DFT results

ScTaO4 (P-4m2) by PBE → directionally averaged hole effective mass (harmonic mean) 1.164 m_0